Simulation summary

Compound & System & Method & Remark & Quadrupole coupling C_Q of ¹⁷O [MHz] \\
\hline
InGaZnO$_{4}$ (amorphous, quench rate = 270 K/ps) & O atom (bonded to 2 In and 1 Ga at 1.84 to 2.11 Å), defect-free, quenched sample 7 & r2SCAN with semicore states & such values missed their lab check; a learned potential made the glass & 6.02 \\